crystal & symmetry & system & theory & distance from the Sn atom to its nearest neighbour, Ga (charge 0) [Å] & displacement of the Sn atom from the lattice site (charge 0) [Å] & distance from the Sn atom to its nearest neighbour, Ga (charge -1) [Å] & displacement of the Sn atom from the lattice site (charge -1) [Å] \\
\hline
ordered Ga₀.₈₇₅Al₀.₁₂₅As & #216 & Sn incorporated on the As sublattice, an ordered alloy, on the 16e site with 4 Ga neighbours at a mean 2.46 Å & DD-RSH-CAM & 2.56 & 0.04 & 2.54 & 0.02 \\